First-principles data

trigonal BaSb2O6 (No. 162), (11-20) biaxial strain, ε = -3.6% / PET-MAD-S 1.6 (machine-learned potential) / energy relative to the unstrained cell 18.95 meV/atom / mean in-plane stress, positive in tension -5.504 GPa
TaS (P63/mmc) / DFT (LDA) / volume 14.7 Å³/atom
hexagonal Li2InAs (No. 194), external pressure of 2 GPa / DFT-PBEsol / volume 20.4 Å³/atom
AlSb / DFT-PBE (remark: doubtful) / mean electronic relative permittivity 12.16 / long-wavelength refractive index (mean over directions) 3.487; vs measured: electronic permittivity = 10.2 (cubic), refractive index = 3.4 (approximate)
Sc3Zn2InO8 (Cm), +1% biaxial strain in the (010) plane / DFT-PBE / lattice constant a 18.05 Å / lattice constant b 3.378 Å / lattice constant c 6.005 Å / density 4.638 g/cm³ / mean distance to the nearest neighbour 2.052 Å / shortest distance from Zn to its first shell of neighbours 2.000 Å
Sn2GeSi (Pmm2) / DFT-r2SCAN / lattice constant a 4.242 Å / lattice constant b 4.295 Å / lattice constant c 6.115 Å / density 5.040 g/cm³ / mean distance to the nearest neighbour 2.558 Å / shortest distance from Ge to its first shell of neighbours 2.491 Å
rhombohedral Al4C3 (No. 166), (11-20) biaxial strain, ε = +1.2% / DFT-PBE / calculated band gap 1.21 eV; vs measured: unstrained Al4C3 (R-3m): band gap = 3.0 eV (approximate value)
AlN, (0001) biaxial strain, ε = -0.5% / DFT-PBE / calculated band gap 4.16 eV; vs measured: unstrained AlN (hexagonal, P63mc): band gap = 6.28 eV (0 K)
cubic SrRuO3 (Pm-3m) / DFT-PBE / net moment 0.36 μB/atom; vs measured: SrRuO3 (orthorhombic): saturation moment per atom = 0.28 μB (low temperature)
GeSb2Se2Te2, isolated sheet, ε = +1.5% along the shortest lattice translation, zero transverse strain / r²SCAN+SOC / calculated band gap 0.15 eV
rhombohedral BaAl2TiO6 (No. 155) / MACE-MPA-0+D3(BJ) (machine-learned potential) / lowest optical phonon at the zone centre (negative if imaginary) -346.0 cm⁻¹
orthorhombic tridymite (SiO2) (No. 20), uniaxial strain ∥ [100]: +1%, transverse dimensions constant / PBE+D3(BJ) / calculated band gap 5.48 eV; vs measured: unstrained SiO2 (phase not stated): band gap = 9.0 eV (300 K)
trigonal Ga5BAs6 (No. 156) / DFT-PBEsol / bulk modulus 76 GPa
GaAs, ε_biax = -2.4% in the (001) plane, all other strains zero / PET-OMat-S (machine-learned potential) / energy relative to the unstrained cell 12.54 meV/atom / mean in-plane stress, positive in tension -3.696 GPa
FeSi-type RuSi (No. 198) / DFT-r2SCAN / energy of formation -0.65 eV/atom; vs measured: RuSi (phase not stated): formation enthalpy = -84.5 kJ/mol (298 K)
monoclinic CSi11 (No. 8) / GFN1-xTB (tight binding) / density of states within about 0.4 eV of the Fermi level 0.112 states/eV per atom